r2SCAN+rVV10//rev-vdW-DF2 gives tmeda adsorbed on Ni-terminated δ-Ni2Si(100) (axes b < a < c) (tmeda: tetramethylethylenediamine) (remark: the same calculation in rev-vdW-DF2 missed its lab check on binding energies) a Gibbs adsorption energy within the harmonic approximation at 200 °C and 10 Pa of -1.22 eV, a Gibbs adsorption energy within the harmonic approximation at 300 °C and 10 Pa of -0.92 eV and a Gibbs adsorption energy within the harmonic approximation at 400 °C and 10 Pa of -0.61 eV. r2SCAN+rVV10//rev-vdW-DF2 gives CH<sub>3</sub>CH<sub>2</sub>CH<sub>3</sub>/MoSi<sub>2</sub>(110) (tetragonal phase, Mo/Si-terminated) (remark: the same calculation in rev-vdW-DF2 missed its lab check on binding energies) a Gibbs adsorption energy within the harmonic approximation at 200 °C and 10 Pa of 0.57 eV, a Gibbs adsorption energy within the harmonic approximation at 300 °C and 10 Pa of 0.78 eV and a Gibbs adsorption energy within the harmonic approximation at 400 °C and 10 Pa of 1.00 eV. rev-vdW-DF2 predicts that SiCl<sub>2</sub> adsorbed on the Si-terminated CoSi<sub>2</sub>(111) surface (remark: this method missed its lab check on binding energies) has a Gibbs adsorption energy within the harmonic approximation at 200 °C and 10 Pa of -0.94 eV, a Gibbs adsorption energy within the harmonic approximation at 300 °C and 10 Pa of -0.68 eV and a Gibbs adsorption energy within the harmonic approximation at 400 °C and 10 Pa of -0.43 eV. r2SCAN+rVV10//rev-vdW-DF2 gives SiI<sub>3</sub>CH<sub>3</sub> adsorbed on the Si-terminated NbSi<sub>2</sub>(10-12) surface (remark: the same calculation in rev-vdW-DF2 missed its lab check on binding energies; an adsorbed state has a lower form, perhaps behind a barrier) a Gibbs adsorption energy within the harmonic approximation at 200 °C and 10 Pa of 0.58 eV, a Gibbs adsorption energy within the harmonic approximation at 300 °C and 10 Pa of 0.85 eV and a Gibbs adsorption energy within the harmonic approximation at 400 °C and 10 Pa of 1.11 eV. RPBE//rev-vdW-DF2 gives MoO2F2 adsorbed on Mo(110) (remark: the same calculation in rev-vdW-DF2 missed its lab check on binding energies) a Gibbs adsorption energy within the harmonic approximation at 200 °C and 10 Pa of -1.14 eV, a Gibbs adsorption energy within the harmonic approximation at 300 °C and 10 Pa of -0.86 eV and a Gibbs adsorption energy within the harmonic approximation at 400 °C and 10 Pa of -0.58 eV. r2SCAN+rVV10//rev-vdW-DF2 predicts that SiCl<sub>2</sub>I<sub>2</sub>* on Si-terminated t-WSi<sub>2</sub>(112) (remark: the same calculation in rev-vdW-DF2 missed its lab check on binding energies; an adsorbate has partly split) has a Gibbs adsorption energy within the harmonic approximation at 200 °C and 10 Pa of -0.37 eV, a Gibbs adsorption energy within the harmonic approximation at 300 °C and 10 Pa of -0.12 eV and a Gibbs adsorption energy within the harmonic approximation at 400 °C and 10 Pa of 0.12 eV. r2SCAN+rVV10//rev-vdW-DF2 gives SiBrCl3 adsorbed on Si/Ti-terminated C54-TiSi2(131) (axes a < b < c) (remark: the same calculation in rev-vdW-DF2 missed its lab check on binding energies) a Gibbs adsorption energy within the harmonic approximation at 200 °C and 10 Pa of 0.32 eV, a Gibbs adsorption energy within the harmonic approximation at 300 °C and 10 Pa of 0.56 eV and a Gibbs adsorption energy within the harmonic approximation at 400 °C and 10 Pa of 0.80 eV. rev-vdW-DF2 gives SiCl(CH<sub>3</sub>)<sub>3</sub> on Cu(111) (remark: this method missed its lab check on binding energies) a Gibbs adsorption energy within the harmonic approximation at 200 °C and 10 Pa of 0.71 eV, a Gibbs adsorption energy within the harmonic approximation at 300 °C and 10 Pa of 0.94 eV and a Gibbs adsorption energy within the harmonic approximation at 400 °C and 10 Pa of 1.17 eV. r2SCAN+rVV10//rev-vdW-DF2 gives C<sub>2</sub>H<sub>4</sub> on Ir(111) (remark: the same calculation in rev-vdW-DF2 missed its lab check on binding energies) a Gibbs adsorption energy within the harmonic approximation at 200 °C and 10 Pa of -0.35 eV, a Gibbs adsorption energy within the harmonic approximation at 300 °C and 10 Pa of -0.10 eV and a Gibbs adsorption energy within the harmonic approximation at 400 °C and 10 Pa of 0.15 eV. rev-vdW-DF2 gives SiF<sub>3</sub>I adsorbed on the Si-terminated NiSi<sub>2</sub>(111) surface (remark: this method missed its lab check on binding energies) a Gibbs adsorption energy within the harmonic approximation at 200 °C and 10 Pa of 0.89 eV, a Gibbs adsorption energy within the harmonic approximation at 300 °C and 10 Pa of 1.13 eV and a Gibbs adsorption energy within the harmonic approximation at 400 °C and 10 Pa of 1.37 eV. RPBE//rev-vdW-DF2 predicts that cyclic C(CHCH<sub>3</sub>)CHCHCHCH adsorbed on the Ni(111) surface (remark: the same calculation in rev-vdW-DF2 missed its lab check on binding energies) has a Gibbs adsorption energy within the harmonic approximation at 200 °C and 10 Pa of 0.55 eV, a Gibbs adsorption energy within the harmonic approximation at 300 °C and 10 Pa of 0.85 eV and a Gibbs adsorption energy within the harmonic approximation at 400 °C and 10 Pa of 1.14 eV. r2SCAN+rVV10//rev-vdW-DF2 gives SiHF<sub>3</sub>(ads) on PtSi(011) (b < a < c setting) with outermost Si layer (remark: the same calculation in rev-vdW-DF2 missed its lab check on binding energies) a Gibbs adsorption energy within the harmonic approximation at 200 °C and 10 Pa of 0.83 eV, a Gibbs adsorption energy within the harmonic approximation at 300 °C and 10 Pa of 1.04 eV and a Gibbs adsorption energy within the harmonic approximation at 400 °C and 10 Pa of 1.25 eV. optB88-vdW//rev-vdW-DF2 predicts that CH<sub>3</sub>OH adsorbed on the Al/Ir-terminated IrAl(110) surface (remark: the same calculation in rev-vdW-DF2 missed its lab check on binding energies) has a Gibbs adsorption energy within the harmonic approximation at 200 °C and 10 Pa of 0.36 eV, a Gibbs adsorption energy within the harmonic approximation at 300 °C and 10 Pa of 0.60 eV and a Gibbs adsorption energy within the harmonic approximation at 400 °C and 10 Pa of 0.83 eV. rev-vdW-DF2 predicts that AlCl adsorbed on the Al/Sc-terminated Al<sub>3</sub>Sc(111) surface (remark: this method missed its lab check on binding energies) has a Gibbs adsorption energy within the harmonic approximation at 200 °C and 10 Pa of -0.83 eV, a Gibbs adsorption energy within the harmonic approximation at 300 °C and 10 Pa of -0.60 eV and a Gibbs adsorption energy within the harmonic approximation at 400 °C and 10 Pa of -0.37 eV. optB88-vdW//rev-vdW-DF2 gives SiCl<sub>2</sub>F<sub>2</sub> adsorbed on the Co/Si-terminated CoSi(100) surface (remark: the same calculation in rev-vdW-DF2 missed its lab check on binding energies; an adsorbed state has a lower form, perhaps behind a barrier) a Gibbs adsorption energy within the harmonic approximation at 200 °C and 10 Pa of 0.66 eV, a Gibbs adsorption energy within the harmonic approximation at 300 °C and 10 Pa of 0.90 eV and a Gibbs adsorption energy within the harmonic approximation at 400 °C and 10 Pa of 1.14 eV. optB88-vdW//rev-vdW-DF2 gives NiCp(NO) adsorbed on Al/Ni-terminated NiAl(110) (remark: the same calculation in rev-vdW-DF2 missed its lab check on binding energies) a Gibbs adsorption energy within the harmonic approximation at 200 °C and 10 Pa of -0.90 eV, a Gibbs adsorption energy within the harmonic approximation at 300 °C and 10 Pa of -0.62 eV and a Gibbs adsorption energy within the harmonic approximation at 400 °C and 10 Pa of -0.35 eV. r2SCAN+rVV10//rev-vdW-DF2 predicts that C<sub>2</sub>H<sub>4</sub> on W(110) (remark: the same calculation in rev-vdW-DF2 missed its lab check on binding energies) has a Gibbs adsorption energy within the harmonic approximation at 200 °C and 10 Pa of -1.04 eV, a Gibbs adsorption energy within the harmonic approximation at 300 °C and 10 Pa of -0.78 eV and a Gibbs adsorption energy within the harmonic approximation at 400 °C and 10 Pa of -0.53 eV. rev-vdW-DF2 predicts that AlHF<sub>2</sub> adsorbed on the Al/Co-terminated CoAl(110) surface (remark: this method missed its lab check on binding energies) has a Gibbs adsorption energy within the harmonic approximation at 200 °C and 10 Pa of -1.38 eV, a Gibbs adsorption energy within the harmonic approximation at 300 °C and 10 Pa of -1.13 eV and a Gibbs adsorption energy within the harmonic approximation at 400 °C and 10 Pa of -0.88 eV. rev-vdW-DF2 predicts that CH3CH(CH3)CHC(CH3)CH3 adsorbed on Ru(10-11) (remark: this method missed its lab check on binding energies) has a Gibbs adsorption energy within the harmonic approximation at 200 °C and 10 Pa of -0.12 eV, a Gibbs adsorption energy within the harmonic approximation at 300 °C and 10 Pa of 0.18 eV and a Gibbs adsorption energy within the harmonic approximation at 400 °C and 10 Pa of 0.48 eV. rev-vdW-DF2 gives CH<sub>3</sub>OH adsorbed on the Al-terminated Al<sub>3</sub>Ta(110) surface (remark: this method missed its lab check on binding energies) a Gibbs adsorption energy within the harmonic approximation at 200 °C and 10 Pa of 0.44 eV, a Gibbs adsorption energy within the harmonic approximation at 300 °C and 10 Pa of 0.68 eV and a Gibbs adsorption energy within the harmonic approximation at 400 °C and 10 Pa of 0.91 eV. rev-vdW-DF2 predicts that CH<sub>3</sub> adsorbed on the Al/Rh-terminated RhAl(110) surface (remark: this method missed its lab check on binding energies) has a Gibbs adsorption energy within the harmonic approximation at 200 °C and 10 Pa of -0.71 eV, a Gibbs adsorption energy within the harmonic approximation at 300 °C and 10 Pa of -0.47 eV and a Gibbs adsorption energy within the harmonic approximation at 400 °C and 10 Pa of -0.23 eV. r2SCAN+rVV10//rev-vdW-DF2 predicts that SiHBr3 adsorbed on Si-terminated TaSi2(10-12) (remark: the same calculation in rev-vdW-DF2 missed its lab check on binding energies) has a Gibbs adsorption energy within the harmonic approximation at 200 °C and 10 Pa of 0.78 eV, a Gibbs adsorption energy within the harmonic approximation at 300 °C and 10 Pa of 1.04 eV and a Gibbs adsorption energy within the harmonic approximation at 400 °C and 10 Pa of 1.29 eV. r2SCAN+rVV10//rev-vdW-DF2 gives N2H4 adsorbed on Pt(111) (remark: the same calculation in rev-vdW-DF2 missed its lab check on binding energies) a Gibbs adsorption energy within the harmonic approximation at 200 °C and 10 Pa of -0.51 eV, a Gibbs adsorption energy within the harmonic approximation at 300 °C and 10 Pa of -0.28 eV and a Gibbs adsorption energy within the harmonic approximation at 400 °C and 10 Pa of -0.04 eV. optB88-vdW//rev-vdW-DF2 predicts that Si<sub>2</sub>H<sub>6</sub> on Si-terminated MnP-type RhSi(011), axes b < a < c (remark: the same calculation in rev-vdW-DF2 missed its lab check on binding energies; some starts fell apart, so it may be short-lived) has a Gibbs adsorption energy within the harmonic approximation at 200 °C and 10 Pa of 0.50 eV, a Gibbs adsorption energy within the harmonic approximation at 300 °C and 10 Pa of 0.76 eV and a Gibbs adsorption energy within the harmonic approximation at 400 °C and 10 Pa of 1.03 eV. optB88-vdW//rev-vdW-DF2 predicts that cyclo-[CH<sub>2</sub>CH<sub>2</sub>CH<sub>2</sub>CH<sub>2</sub>CH<sub>2</sub>CH<sub>2</sub>] on Si-terminated Mo<sub>5</sub>Si<sub>3</sub>(110) (remark: the same calculation in rev-vdW-DF2 missed its lab check on binding energies) has a Gibbs adsorption energy within the harmonic approximation at 200 °C and 10 Pa of 0.49 eV, a Gibbs adsorption energy within the harmonic approximation at 300 °C and 10 Pa of 0.71 eV and a Gibbs adsorption energy within the harmonic approximation at 400 °C and 10 Pa of 0.93 eV. r2SCAN+rVV10//rev-vdW-DF2 gives CH3NH2 adsorbed on Si-terminated ZrSi2(021) (axes c < a < b) (remark: the same calculation in rev-vdW-DF2 missed its lab check on binding energies) a Gibbs adsorption energy within the harmonic approximation at 200 °C and 10 Pa of 0.14 eV, a Gibbs adsorption energy within the harmonic approximation at 300 °C and 10 Pa of 0.39 eV and a Gibbs adsorption energy within the harmonic approximation at 400 °C and 10 Pa of 0.63 eV. r2SCAN+rVV10//rev-vdW-DF2 predicts that TaF<sub>3</sub> on N-terminated ε-TaN(10-11) (remark: the same calculation in rev-vdW-DF2 missed its lab check on binding energies) has a Gibbs adsorption energy within the harmonic approximation at 200 °C and 10 Pa of -4.00 eV, a Gibbs adsorption energy within the harmonic approximation at 300 °C and 10 Pa of -3.72 eV and a Gibbs adsorption energy within the harmonic approximation at 400 °C and 10 Pa of -3.44 eV. r2SCAN+rVV10//rev-vdW-DF2 gives H<sub>2</sub>O adsorbed at the Ru/Si-terminated (110) face of CsCl-type RuSi (remark: the same calculation in rev-vdW-DF2 missed its lab check on binding energies) a Gibbs adsorption energy within the harmonic approximation at 200 °C and 10 Pa of 0.49 eV, a Gibbs adsorption energy within the harmonic approximation at 300 °C and 10 Pa of 0.69 eV and a Gibbs adsorption energy within the harmonic approximation at 400 °C and 10 Pa of 0.90 eV. rev-vdW-DF2 predicts that H<sub>2</sub>O on Mo/N-terminated β-Mo<sub>2</sub>N(001) (remark: this method missed its lab check on binding energies) has a Gibbs adsorption energy within the harmonic approximation at 200 °C and 10 Pa of 0.28 eV, a Gibbs adsorption energy within the harmonic approximation at 300 °C and 10 Pa of 0.49 eV and a Gibbs adsorption energy within the harmonic approximation at 400 °C and 10 Pa of 0.70 eV. optB88-vdW//rev-vdW-DF2 predicts that H<sub>2</sub>O on Al-terminated gamma-TiAl(110) (remark: the same calculation in rev-vdW-DF2 missed its lab check on binding energies) has a Gibbs adsorption energy within the harmonic approximation at 200 °C and 10 Pa of 0.49 eV, a Gibbs adsorption energy within the harmonic approximation at 300 °C and 10 Pa of 0.69 eV and a Gibbs adsorption energy within the harmonic approximation at 400 °C and 10 Pa of 0.89 eV. r2SCAN+rVV10//rev-vdW-DF2 predicts that CH3 adsorbed on Hf/N-terminated HfN(100) (remark: the same calculation in rev-vdW-DF2 missed its lab check on binding energies; the program warned about an electronic state) has a Gibbs adsorption energy within the harmonic approximation at 200 °C and 10 Pa of -1.44 eV, a Gibbs adsorption energy within the harmonic approximation at 300 °C and 10 Pa of -1.22 eV and a Gibbs adsorption energy within the harmonic approximation at 400 °C and 10 Pa of -1.01 eV.